First-principles data

SevenNet-0 (machine-learned potential) predicts that FeNi2Ge (Fm-3m) has a cell volume per atom of 11.9 A^3/atom.